Computed values

TASK on r2SCAN geometries run on Si3Ge (P-4m2) with Tl on 1.04% of the Si sites (3.8×10²⁰ cm⁻³), ordered alloy, periodic array of neutral dopants, site beside 2 Si and 2 Ge, at the undoped r2SCAN lattice, site symmetry mm2, no spin-orbit coupling (remark: not checked against measurements; another form is close in energy, and other methods may prefer it; one dopant per cell can't show mixed charge states) finished: number of mobile holes per impurity atom = 1
TASK on r2SCAN+rVV10 geometries run on 2H-MoS2:N (P63/mmc, [N] = 7.7×10²⁰ cm⁻³, 2.08% of S sites), bulk layered crystal, periodic array of neutral dopants, at the undoped r2SCAN+rVV10 lattice, no spin-orbit coupling (remark: not checked against measurements; one dopant per cell can't show mixed charge states) finished: number of mobile holes per impurity atom = 1